First-principles data

We ran r2SCAN on a Ga atom (neighbours O at 1.86, 1.91, 1.91, 2.03 and 2.20 Å; nearest metal Zn at 2.87 Å; 2.96 Å from the defect) at interstitial H (charge 0; as H on metal; nearest metals Zn at 1.9 Å, Ga at 2.7 Å, Ga at 3.0 Å, Ga at 3.2 Å and Zn at 3.4 Å) in a-In–Ga–Zn–O with cation ratio In:Ga:Zn = 1:2:1 (remark: a learned potential made the glass; the structure isn't a minimum in HSE06; this form is never the stable one in HSE06) and found that its net s spin on the atom (in its PAW sphere) is -0.001 electrons, its net p spin on the atom (in its PAW sphere) is -0.002 electrons and its net d spin on the atom (in its PAW sphere) is 0.000 electrons.

When a Zn atom (neighbours O at 1.94, 1.97, 2.01 and 2.07 Å; nearest metal Ga at 2.94 Å; 2.45 Å from the defect) at interstitial H (charge 0; as H on metal; nearest metals Zn at 1.7 Å, Zn at 2.4 Å, Ga at 2.6 Å, Zn at 2.9 Å and Ga at 3.0 Å) in a-GaZnO (Ga:Zn = 1:1) is calculated with HSE06 on r2SCAN geometries (remark: a learned potential made the glass; this form is never the stable one in HSE06), the net s spin on the atom (in its PAW sphere) is -0.002 electrons, the net p spin on the atom (in its PAW sphere) is -0.001 electrons and the net d spin on the atom (in its PAW sphere) is 0.007 electrons.